1. BaSi(PO4)2 (C2/m), Pr atom occupying a Ba lattice site: r2SCAN with HSE06 band edges 0–0 transition energy for hole capture starting from charge state 0 5.48 eV, dFC (hole capture, initial charge state 0) 0.84 eV, mean energy of the phonons coupled to hole capture by a centre of charge 0 79 meV, S (Huang–Rhys, lower bound) for h⁺ capture at q = 0 10.7, ΔEb (classical, nonradiative hole capture, q = 0) 6.40 eV, luminescence peak if a centre of charge 0 captures a hole radiatively 4.64 eV
2. BiMgVO5 (P21/c), antisite vanadium on the Mg sublattice: r2SCAN with HSE06 band edges (remark: further charges may be stable) 0–0 transition energy for electron capture starting from charge state +2 2.37 eV, reorganisation energy λ for electron capture by a centre of charge +2 0.79 eV, mean phonon energy ħω for electron capture at q = +2 74 meV, HR factor S, lower limit (e⁻ capture, charge state +2) 10.7, classical ΔEb for nonradiative electron capture at charge +2 0.79 eV, peak emission energy Eem for electron capture at charge +2 (if radiative) 1.58 eV
3. zinc oxide (P63mc), vanadium atom occupying a Zn lattice site, Wyck. 2b, frac. coords. 1/3 2/3 0.83: r2SCAN with HSE06 band edges (remark: further charges may be stable) 0–0 transition energy for electron capture starting from charge state +3 1.30 eV, classical ΔEb for nonradiative electron capture at charge +3 0.04 eV
4. CsTaB2O6 (Pmn21), W atom occupying a Ta lattice site: r2SCAN with HSE06 band edges 0–0 transition energy for hole capture starting from charge state 0 4.03 eV
5. diamond cubic silicon (Fd-3m), substitutional Na atom: DD-RSH-CAM 0–0 transition energy for electron capture starting from charge state +1 0.66 eV, reorganisation energy λ for electron capture by a centre of charge +1 0.05 eV, peak emission energy Eem for electron capture at charge +1 (if radiative) 0.61 eV, full width at half maximum of the emission band at 300 K for electron capture at charge +1 0.12 eV
6. ordered Mg0.5Zn0.5Se (Pmn21), Mg self-interstitial: r2SCAN+rVV10 with HSE06 band edges (remark: further charges may be stable) 0–0 transition energy for hole capture starting from charge state 0 1.83 eV, dFC (hole capture, initial charge state 0) 0.39 eV, mean energy of the phonons coupled to hole capture by a centre of charge 0 25 meV, luminescence peak if a centre of charge 0 captures a hole radiatively 1.44 eV, full width at half maximum of the emission band at 300 K for hole capture at charge 0 0.35 eV
7. BaLa2O4 (Fd-3m), V on La's site: r2SCAN with HSE06 band edges (remark: further charges may be stable) 0–0 transition energy for hole capture starting from charge state +1 2.80 eV, dFC (hole capture, initial charge state +1) 1.36 eV, luminescence peak if a centre of charge +1 captures a hole radiatively 1.44 eV, full width at half maximum of the emission band at 300 K for hole capture at charge +1 0.76 eV
8. barium indium niobate (Fm-3m), antisite Nb on the In sublattice: r2SCAN with HSE06 band edges (remark: further charges may be stable) 0–0 transition energy for hole capture starting from charge state +1 4.11 eV, dFC (hole capture, initial charge state +1) 0.82 eV, mean energy of the phonons coupled to hole capture by a centre of charge +1 81 meV, luminescence peak if a centre of charge +1 captures a hole radiatively 3.30 eV, full width at half maximum of the emission band at 300 K for hole capture at charge +1 0.63 eV
9. Bi2Si2O7 (C2/m), V on Bi's site: r2SCAN with HSE06 band edges 0–0 transition energy for electron capture starting from charge state +1 1.91 eV, reorganisation energy λ for electron capture by a centre of charge +1 1.10 eV, mean phonon energy ħω for electron capture at q = +1 82 meV, classical ΔEb for nonradiative electron capture at charge +1 0.15 eV, peak emission energy Eem for electron capture at charge +1 (if radiative) 0.81 eV, full width at half maximum of the emission band at 300 K for electron capture at charge +1 0.74 eV
10. monoclinic lithium boron nitride, B self-interstitial: r2SCAN with HSE06 band edges (remark: further charges may be stable) 0–0 transition energy for hole capture starting from charge state +2 2.50 eV
11. stannite copper cadmium tin sulfide, missing Cu atom: DD-RSH-CAM 0–0 transition energy for electron capture starting from charge state 0 0.86 eV, reorganisation energy λ for electron capture by a centre of charge 0 0.16 eV, mean phonon energy ħω for electron capture at q = 0 32 meV, peak emission energy Eem for electron capture at charge 0 (if radiative) 0.70 eV, full width at half maximum of the emission band at 300 K for electron capture at charge 0 0.23 eV
12. K2Zn(H2P2O7)2·2H2O (P-1), Zn self-interstitial: r2SCAN with HSE06 band edges (remark: further charges may be stable) 0–0 transition energy for hole capture starting from charge state +1 3.59 eV, dFC (hole capture, initial charge state +1) 1.90 eV, luminescence peak if a centre of charge +1 captures a hole radiatively 1.69 eV, full width at half maximum of the emission band at 300 K for hole capture at charge +1 0.93 eV